Q: What does PET-OMAD-S (machine-learned potential) give for cubic potassium fluoride (Fm-3m) (under an applied pressure of 5 GPa)?
A: The longitudinal speed of sound in a polycrystal is 5.458 km/s, the transverse speed of sound in a polycrystal is 2.765 km/s and the elastic Debye temperature is 361.5 K.
Experiment gives KF (cubic, Fm-3m) at ambient pressure a Debye temperature of 336 K. Experiment gives KF (rock salt, Fm-3m) at ambient pressure a longitudinal speed of sound of 4.618 km/s (295 K, Hill average of single-crystal constants, ultrasonic pulse) and a transverse speed of sound of 2.571 km/s (295 K, Hill average of single-crystal constants, ultrasonic pulse).

Q: What does DFT (PBE) give for cubic ordered Cs0.75K0.25I (Pm-3m)?
A: The longitudinal speed of sound in a polycrystal is 2.057 km/s, the transverse speed of sound in a polycrystal is 1.121 km/s and the elastic Debye temperature is 96.33 K.

Task: estimate the DFT (PBEsol) result for rock-salt sodium fluoride (Fm-3m).
Answer: longitudinal speed of sound in a polycrystal 5.747 km/s, transverse speed of sound in a polycrystal 3.383 km/s and elastic Debye temperature 482.3 K
Measurements on NaF (Fm-3m) find a longitudinal speed of sound of 5.663 km/s (NaCl structure, polycrystal, derived from elastic constants and density, VRH average), a transverse speed of sound of 3.323 km/s (NaCl structure, polycrystal, derived from elastic constants and density, VRH average) and a Debye temperature of 472 K (from elastic constants).

Q: What does DFT (PBEsol) give for cubic dirubidium telluride (-2% uniaxial strain parallel to [001])?
A: The longitudinal speed of sound in a polycrystal is 2.498 km/s, the transverse speed of sound in a polycrystal is 1.306 km/s and the elastic Debye temperature is 118.4 K.